Simulation summary

HSE06 hybrid DFT gives Y3O in P6_322, hexagonal (at the lattice parameters of Sc3O) a computed bandgap of 0.00 eV.
HSE06 hybrid DFT predicts that BaAg2S2 in I4/mmm, tetragonal has a computed bandgap of 1.96 eV.
DD-PBE0 gives BaCaAsF in P4/nmm, tetragonal a computed bandgap of 2.60 eV.
AM05 gives SrPdPt2O6 in Cmmm, orthorhombic (biaxially strained by +4.5% in the (100) plane) a computed bandgap of 0.00 eV.
HSE06@PBE predicts that Cs2TeI4Cl2 in I4/mmm, tetragonal has a computed bandgap of 2.08 eV.
SCAN+rVV10 predicts that CsGaH4 in F-43m, cubic has a computed bandgap of 4.94 eV.
HISS gives TiPdAl in P6_3/mmc, hexagonal a computed bandgap of 0.00 eV.
r2SCAN meta-GGA predicts that TiAgZnIn in P4mm, tetragonal has a computed bandgap of 0.00 eV.